- As-for-Ga substitution near the interface of Al2O3 with As-terminated GaAs(001), 5.2 Å into the GaAs from interface 2, the lower As-terminated (001) face of GaAs against Al2O3, at a site bonded to 4 As, Fermi level at the VBM of GaAs, against grey As and α-Ga: r²SCAN (remark: one site in one model; not checked against measurements) formation energy (charge +2) 1.86 eV, formation energy (charge +1) 1.92 eV, formation energy (charge 0) 2.32 eV
- SiH3SiH2SiH2(ads) on TaSi2(10-12) (Si-term., 7.9 CH3/nm² preadsorbed), 1.53 nm² cell: r2SCAN+rVV10//rev-vdW-DF2 (remark: the same calculation in rev-vdW-DF2 missed its lab check on clean surfaces; the surface itself rearranges; the layer rearranges into a higher form than its reference, and a lower one may exist; the layer has a lower arrangement that the search missed) formation energy (against SiH4(g) and H2(g)) 0.02 eV
- Ga-on-Si substitution near the SiO2/polar Al0.25Ga0.75N interfaces, 2.0 Å into the amorphous SiO2 from interface 2, the N face, (000-1), of Al0.25Ga0.75N against SiO2, at a site bonded to 1 N + 3 O, Fermi level at the VBM of Al0.25Ga0.75N, against α-Ga and Si: HISS (remark: one site in one model; a hybrid's energy for a metal is a doubtful reference; not checked against measurements) formation energy (charge 0) 4.18 eV, formation energy (charge -1) 5.91 eV
- Al/Ru-terminated RuAl(110) with adsorbed AlH(CH3)2Cl: RPBE//rev-vdW-DF2 (remark: the same calculation in rev-vdW-DF2 missed its lab check; some starts fell apart, so it may be short-lived) formation energy (against Al(s), CH4(g), HCl(g) and H2(g)) -0.51 eV
- atomic C adsorbed on Al-terminated γ-TiAl(110) precovered with 17.5 Al per nm², 1.37 nm² cell: RPBE//rev-vdW-DF2 (remark: the same calculation in rev-vdW-DF2 missed its lab check on clean surfaces) formation energy (against CH4(g) and H2(g)) 2.61 eV, change in adsorption energy from the clean surface (positive if weaker) 0.97 eV
- Si vacancy near the interface of nitrided SiO2 on Si0.75Ge0.25(110) strained to Si, 8.5 Å into the Si0.75Ge0.25 from interface 1, at a site bonded to 3 Ge + 1 Si, Fermi level at the VBM of Si0.75Ge0.25, against Si: r²SCAN (remark: one site in one model; not checked against measurements) formation energy (charge +2) 3.87 eV, formation energy (charge +1) 3.48 eV, formation energy (charge 0) 3.27 eV, formation energy (charge -1) 3.55 eV, formation energy (charge -2) 4.13 eV, formation energy (charge -3) 5.01 eV
- near-interface V_Si at SiO2/relaxed Si0.5Ge0.5(001), 1.8 Å into the Si0.5Ge0.5 from interface 2, at a site bonded to 1 Ge + 1 O + 2 Si, Fermi level at the VBM of Si0.5Ge0.5, against Si: r²SCAN (remark: one site in one model; the defect moves or rebonds away from this site; not checked against measurements) formation energy (charge +2) 3.40 eV
- N vacancy near the Si3N4/GaN interface, polar faces of GaN, 3.7 Å into the amorphous Si3N4 from interface 2, the N face, (000-1), of GaN against Si3N4, at a site bonded to 3 Si, Fermi level at the VBM of GaN, against N2 molecules: HSE06 (remark: one site in one model; includes a wider rearrangement of the stack; not converged with the cell's size; not checked against measurements) formation energy (charge +3) -1.99 eV, formation energy (charge +2) -0.90 eV, formation energy (charge -1) 3.22 eV